First-principles data

Au₄InSn₂ (Pbam)
functional: LDA
D(E) averaged from about 0.4 eV below to about 0.4 eV above E_F: 0.351 states/eV per atom

Mn₃Fe₄Co₂Ni (110) surface (Pmmm), d_slab = 8.0 Å
functional: MEAM (force field)
surface energy per unit area: 1.78 J/m^2

BaMgZr₂O₆ (I4̄2m)
functional: DD-RSH-CAM
calculated band gap: 6.23 eV

Zr₄NbCN₄ (R3m), neutral V_Zr (site 4 of 4), supercell size: 30 atoms
functional: v2-sregTM
D(E) averaged from about 0.4 eV below to about 0.4 eV above E_F: 0.266 states/eV per atom

La₂Zr₂O₅Te₂ (101) surface (I4/mmm), d_slab = 4.1 Å
functional: HSE06
average nearest-neighbor distance ⟨d_NN⟩: 2.293 Å
distance between the top and bottom atomic planes of the slab: 3.587 Å
minimum atomic pair distance r_min: 1.912 Å

Pd₆CuAs (100) surface (I4/mmm), d_slab = 10.1 Å
functional: r2SCAN+rVV10
D(E) averaged from about 0.2 eV below to about 0.2 eV above E_F: 0.667 states/eV per atom

PdTl2Br2Cl4 (I4/mmm), (100) surface, 10.4 Å film
functional: HSE06
IP: 7.66 eV

LaRuSi2 (P21/m), (010) surface, 8.2 Å film
functional: PET-MAD-S 1.6 (machine-learned potential)
surface energy per unit area: 1.48 J/m^2